compound; space group; case; functional; remark; result
clean Co(0001); -; "C atom (in C6H6N; bonded to H and 2 C, and to Co of the surface; one of 2 alike) of the adsorbed product of the step aniline → NHPh* + H* (aniline dissociates at a bond to H), adsorbed at an areal density of 1.19/nm²"; r2SCAN on r2SCAN+rVV10 geometries; the product may have lower forms; "ground-state Bader charge of C -0.10 e; q_Bader(C) with the core hole (hole charge included) -1.28 e; gain in QTAIM electron population of the adsorbate due to the core hole (exaggerates the charge transfer) 0.88"
clean Mo(110); -; "C atom (bonded to 3 C and Ru; one of 2 alike) of intact adsorbed tricarbonyl(2,3-dimethylbutadiene)ruthenium, adsorbed at an areal density of 0.89/nm²"; r2SCAN on r2SCAN+rVV10 geometries; "at best metastable, as a reacted form is lower; a charge-transfer final state, so the main line may lie higher"; "q_Bader(C) with the core hole (hole charge included) -1.20 e; gain in QTAIM electron population of the adsorbate due to the core hole (exaggerates the charge transfer) 0.82"
hydroxylated α-Al₂O₃(0001) (15.3 bridging OH/nm²); -; "C atom (bonded to 3 H and In; one of 3 alike) of intact adsorbed InMe3, adsorbed at an areal density of 0.73/nm²"; r2SCAN on r2SCAN+rVV10 geometries; -; "ground-state Bader charge of C -0.41 e; q_Bader(C) with the core hole (hole charge included) -1.22 e; gain in QTAIM electron population of the adsorbate due to the core hole (exaggerates the charge transfer) 0.09; full span of initial-state C 1s XPS shifts within the set of like atoms (highest − lowest) 0.11 eV"
pristine am-InGaZnO₄ surface; -; "C atom (bonded to 3 H and N; C-N 1.47 Å) of intact adsorbed Sn(NMe2)4, adsorbed at an areal density of 0.86/nm²"; r2SCAN on r2SCAN+rVV10 geometries; one small patch, and a learned potential made the glass; "ground-state Bader charge of C 0.39 e; q_Bader(C) with the core hole (hole charge included) -0.80 e; gain in QTAIM electron population of the adsorbate due to the core hole (exaggerates the charge transfer) 0.18"
(2×2)-O/Ru(0001) (0.25 ML, hcp hollow); -; "C atom (bonded to 3 H and Si; one of 3 alike) of intact adsorbed SiMe3Cl, adsorbed at an areal density of 0.99/nm²"; r2SCAN on r2SCAN+rVV10 geometries; at best metastable, as a reacted form is lower; "ground-state Bader charge of C -0.81 e; full span of initial-state C 1s XPS shifts within the set of like atoms (highest − lowest) 0.15 eV"
hydroxylated anatase TiO₂(001) slab with 4.7 terminally bound OH per nm² of surface; -; "C atom (in C6H15O3Ti; bonded to H, O and 2 C; one of 2 alike) of the adsorbed product of the step O-Ti(OiPr)3* + H2O → O-Ti(OH)(OiPr)2* + iPrOH (earlier: Ti(OiPr)4 binds at O-H and loses OiPr as iPrOH), adsorbed at an areal density of 0.78/nm²"; r2SCAN on r2SCAN+rVV10 geometries; "the real surface's full reconstruction is left out; the product may have lower forms"; "ground-state Bader charge of C 0.48 e; q_Bader(C) with the core hole (hole charge included) -0.59 e; gain in QTAIM electron population of the adsorbate due to the core hole (exaggerates the charge transfer) 0.20; full span of initial-state C 1s XPS shifts within the set of like atoms (highest − lowest) 0.05 eV"
α-cristobalite SiO₂(101) surface with 4.9 Si-CH₃ groups per nm²; -; "C atom (in C4F6; bonded to 2 F and C) of reacted hexafluorobutadiene (turned into C5H3F6 (with CH3 from the slab, on Si)), adsorbed at an areal density of 0.61/nm²"; r2SCAN on r2SCAN+rVV10 geometries; other products may be lower; "ground-state Bader charge of C 1.18 e; q_Bader(C) with the core hole (hole charge included) 0.25 e; gain in QTAIM electron population of the adsorbate due to the core hole (exaggerates the charge transfer) 0.19"
Re; P6₃/mmc, hexagonal; C_i at the I2 fault lying in the (0001) plane; r2SCAN; -; "Q_Bader(C), lowest-energy fault site -1.41 e; distance between carbon and its closest atom at the energetically most favorable site in the fault 2.04 Å; net atomic charge of C from Bader analysis, far from the fault -1.42 e; nearest-neighbor distance of C far from the fault 2.039 Å; relaxation volume Ω_rel in the bulk-like region distant from the fault 6.3 Å3"